formula & symmetry & theory & CIELAB lightness L* & a* value & yellowness (b*) & metric chroma C*ab \\
\hline
SrRh & P63/mmc & DFT-r2SCAN & 76 & 1 & -3 & 4 \\